{"compound": "Ni3O(OH)4", "space_group": "Pnma", "system": "(101) surface", "method": "r2SCAN+U", "surface energy [J/m2]": 0.25}
{"compound": "Ga4GeSb2Te", "space_group": "I-4", "method": "r2SCAN meta-GGA", "bulk modulus [GPa]": 53}
{"compound": "La3CS2", "space_group": "Fddd", "method": "r2SCAN meta-GGA", "shear elastic modulus [GPa]": 50, "elastic modulus [GPa]": 125}
{"compound": "MgNi4O8", "space_group": "R-3m", "method": "HSE06 hybrid DFT", "MFP below which phonons contribute 50% of κ_lat at 300 K (HSE06, BTE) [nm]": 74.1, "four-phonon contribution to the total scattering rate of heat-carrying phonons at 300 K (HSE06) [%]": 3}
{"compound": "tetragonal scheelite BiVO4", "method": "r2SCAN meta-GGA", "net spin moment [μB per atom]": 0.00}
{"compound": "Pt2Ge", "space_group": "I4/mmm", "method": "r2SCAN meta-GGA", "calculated density [g/cm³]": 15.42, "E_hull (compound itself excluded from the hull) [meV atom⁻¹]": -33, "cohesive energy of the solid [eV/atom]": 5.51, "DOS at EF [per eV per atom]": 0.25}
{"compound": "Nb2Cr2C3", "space_group": "C2/m", "method": "r2SCAN meta-GGA", "ΔHf [eV/atom]": -0.38}
{"compound": "NdScI3", "space_group": "C2/m", "method": "r2SCAN+rVV10", "remark": "4f moments left out", "net spin moment [μB per atom]": 0.00}
{"compound": "GaO", "space_group": "Imm2", "method": "r2SCANh", "ΔHf [eV/atom]": -1.75}
{"compound": "Y5AuTe4", "space_group": "I4/m", "method": "r2SCAN+rVV10", "ΔHf [eV/atom]": -1.45}
{"compound": "CaBr4", "space_group": "P-1", "method": "r2SCAN meta-GGA", "V/N [A^3/atom]": 31.9}
{"compound": "Nb4CoGe", "space_group": "P4/mcc", "method": "DFT (PBEsol)", "bulk modulus [GPa]": 199}